Computed values

When WN on AlGaAs2(001) is calculated with r2SCAN, the specific interfacial energy is -1.73 J/m2.
We ran r2SCAN on a Tm contact on AlSb(110) and found that its specific interfacial energy is -1.42 J/m2.
We ran r2SCAN on a VB2 contact on GaN(000-1) and found that its specific interfacial energy is 2.26 J/m2.
When Pnma NiSi(011) on Pnma Sb2Se3(101) is calculated with r2SCAN+rVV10 with HSE06 band edges (remark: this method failed a lab check: a barrier's change between two metals on one substrate), the n-type Schottky barrier height is 0.54 eV and the p-type Schottky barrier height is 0.80 eV.
We ran r2SCAN on the a-ZrO2–largely disordered Y3Ti interface, interfacial oxygen 7 nm⁻² (remark: a learned potential made the glass) and found that its work function of the separated electrode is 3.101 eV.
When the a-Hf0.6La0.4O1.8/GaN interface is calculated with r2SCAN with hybrid band edges (remark: a learned potential made the glass), the valence-edge offset (barrier for holes) is 0.952 eV.
When La(001) on V-ended V3Si(111) (A15 structure) is calculated with r2SCAN+rVV10, the work of separation W_sep is 2.61 J/m2, the work of adhesion (capped at twice the metal surface energy) is 1.68 J/m2, the Young's contact angle is 0 deg and the vertical distance across the interface is 1.94 Å.
When a Pt5Ga3 contact on InGaAs2(110) is calculated with r2SCAN, the specific interfacial energy is 0.55 J/m2.
When TiO2(112) (I4_1/amd) on a CaO(100) (Fm-3m) substrate is calculated with r2SCAN+rVV10 with HSE06 band edges, the E_v(film) - E_v(substrate) is -2.63 eV and the E_c(film) - E_c(substrate) is -4.35 eV.
When Fm-3m CoSi2(111) on C2/m In2Si2O7(110) is calculated with r2SCAN+rVV10 (remark: this method failed a lab check: work of separation), the work of separation W_sep is 1.77 J/m2.
We ran r2SCAN+rVV10 on monolayer GeSe on an Al(110) electrode (remark: the sheet didn't stay whole) and found that its unrelaxed W_sep is 1.298 J/m2, its out-of-plane spacing between the 2D layer and the electrode is 2.514 Å, its contact work function is 4.096 eV and its E_vac(with sheet) − E_vac(without sheet) is 0.081 eV.
When Al0.875Ga0.125As/Ge on Al0.875Ga0.125As(110) is calculated with HSE06 with spin–orbit coupling, the E_v(first layer) - E_v(second layer) is -1.186 eV, the computed E_g(first layer) is 1.983 eV and the computed E_g(second layer) is 0.673 eV.
When a NbGe2 contact on GaN(10-10) is calculated with r2SCAN, the specific interfacial energy is 1.79 J/m2.
We ran r2SCAN+rVV10 with HSE06 band edges on P63/mmc NbSe2(0001) on Cmce Bi2TeO6(110) (remark: this method failed a lab check: a barrier's change between two metals on one substrate) and found that its n-type Schottky barrier height is 1.55 eV and its p-type Schottky barrier height is 1.42 eV.
When the a-ZrO2–crystalline Zr3NbC4 interface, interfacial oxygen 7 nm⁻² is calculated with r2SCAN (remark: a learned potential made the glass; this method failed its lab check), the eWF is 3.609 eV.
When crystalline MoZrN2 on amorphous HfSiO4 is calculated with r2SCAN with HSE06 band edges (remark: a learned potential made the glass; doubtful), the p-type Schottky barrier height is 3.61 eV.
When Cd(0001) bonded to Ta-ended Ta2AlC(0001) (211 MAX type) is calculated with r2SCAN+rVV10, the work of separation W_sep is 3.16 J/m2, the work of adhesion (capped at twice the metal surface energy) is 0.92 J/m2, the Young's contact angle is 0 deg and the vertical distance across the interface is 2.44 Å.
When amorphous Mg0.9Ca0.1O1 on 4H-SiC is calculated with dielectric-dependent PBE0 (remark: a learned potential made the glass), the computed insulator bandgap E_g is 5.671 eV.
When monolayer PdSe2 on a TiSe2 electrode is calculated with r2SCAN+rVV10 with HSE06 band edges (remark: this method failed a lab check: a barrier's change between two contacts, against spectra), the n-type Schottky barrier height is 1.593 eV and the p-type Schottky barrier height is 0.652 eV.
When a Ti4P3 contact on GaAs(110) is calculated with r2SCAN with HSE06 band edges (remark: this method failed its lab check), the n-type Schottky barrier height is 0.59 eV and the p-type Schottky barrier height is 0.63 eV.
We ran HSE06 on N substituting for Si at the C54-TiSi2(311)/Si(111) interface (1.3×10¹⁴ per cm²) (remark: another sort of site lies lower; an idealized interface; the same calculation in r2SCAN failed its lab check) and found that its dopant-induced shift of the electron Schottky barrier is -0.05 eV.
We ran r2SCAN+rVV10 with HSE06 band edges on Pm-3m NbRh3(110) on Pmc21 ScAlN2(110) [wurtzite (10-10)] (remark: this method failed a lab check: a barrier's change between two metals on one substrate) and found that its n-type Schottky barrier height is 2.26 eV and its p-type Schottky barrier height is 1.95 eV.
When the a-Hf0.7Al0.3O1.85/GaN interface is calculated with r2SCAN with hybrid band edges (remark: a learned potential made the glass), the valence-edge offset (barrier for holes) is 0.964 eV.
We ran r2SCAN+rVV10 on a Zn2SiO4(21-31) (R-3)/Na3As(0001) (P6_3/mmc) stack and found that its work of separation W_sep is 1.63 J/m2, its d_min (film–substrate) is 2.15 Å and its dipole potential step across the interface is 2.26 eV.